Computed values

r2SCAN+rVV10 predicts that Al<sub>2</sub>SiTe [I-42d] has an electric field gradient V<sub>zz</sub> at Te of -2.01 ×10²¹ V/m² and an asymmetry parameter of the electric field gradient at Te of 0.00.
r2SCAN+U gives SrCaMnF<sub>6</sub> [P312] an electric field gradient V<sub>zz</sub> at F of 4.38 ×10²¹ V/m² and an asymmetry parameter of the electric field gradient at F of 0.62.
r2SCAN+U gives CuCo<sub>2</sub>Fe<sub>3</sub>(PO<sub>4</sub>)<sub>6</sub> [P1] an electric field gradient V<sub>zz</sub> at Cu of 1.55 ×10²¹ V/m², an asymmetry parameter of the electric field gradient at Cu of 0.50, a magnitude of the Cu quadrupole coupling constant of 8.24 MHz and a highest nuclear quadrupole resonance frequency of copper of 4.29 MHz.
r2SCAN predicts that MoCr<sub>5</sub>Ge<sub>2</sub> [P-4m2] has an electric field gradient V<sub>zz</sub> at Mo of 5.08 ×10²¹ V/m², an asymmetry parameter of the electric field gradient at Mo of 0.03, a magnitude of the Mo quadrupole coupling constant of 2.70 MHz, a highest nuclear quadrupole resonance frequency of molybdenum of 0.811 MHz, an electric field gradient V<sub>zz</sub> at Ge of -2.08 ×10²¹ V/m² and an asymmetry parameter of the electric field gradient at Ge of 0.52.
r2SCAN+rVV10 predicts that Sr<sub>3</sub>CaNi<sub>2</sub> [C2/m] has an electric field gradient V<sub>zz</sub> at Ca of 2.11 ×10²¹ V/m², an asymmetry parameter of the electric field gradient at Ca of 0.99, a magnitude of the Ca quadrupole coupling constant of 2.08 MHz and a highest nuclear quadrupole resonance frequency of calcium of 0.399 MHz.
r2SCAN gives BaAuIn<sub>4</sub> [Cmcm] an electric field gradient V<sub>zz</sub> at Ba of 5.75 ×10²¹ V/m², an asymmetry parameter of the electric field gradient at Ba of 0.25, a magnitude of the Ba quadrupole coupling constant of 32.8 MHz and a highest nuclear quadrupole resonance frequency of barium of 16.6 MHz.
r2SCAN+rVV10 predicts that C3H10HgI3N [P21/c] has an electric field gradient V<sub>zz</sub> at N of -1.32 ×10²¹ V/m², an asymmetry parameter of the electric field gradient at N of 0.13, a magnitude of the N quadrupole coupling constant of 0.652 MHz and a highest nuclear quadrupole resonance frequency of nitrogen of 0.510 MHz.
r2SCAN+U+rVV10 gives KMnInCl4 [P21/m] an electric field gradient V<sub>zz</sub> at K of -1.16 ×10²¹ V/m², an asymmetry parameter of the electric field gradient at K of 0.56, a magnitude of the K quadrupole coupling constant of 1.69 MHz, a highest nuclear quadrupole resonance frequency of potassium of 0.887 MHz, an electric field gradient V<sub>zz</sub> at Mn of 1.62 ×10²¹ V/m² and an asymmetry parameter of the electric field gradient at Mn of 0.82.